Within r2SCAN meta-GGA, Mo at the coincidence interface of Cu(111) with N-terminated WC-type TaN(0001) (most stable site, one solute atom per 0.66 nm², matched at 4:3 surface cells, rotated by 30°, TaN strained by -0.6% and -0.6%) (remark: an idealized interface, with no sites tried inside the TaN; the two sides sheared, so it depends on the coverage) is found to have a shortest Mo-N distance from the solute of 1.95 Å, a shortest Mo-Cu distance from the solute of 2.58 Å, a Bader charge of the Mo solute of 1.38 e, a Hirshfeld magnetic moment of the Mo solute of 0.00 μB and a Voronoi volume of the Mo solute of 11.1 Å³.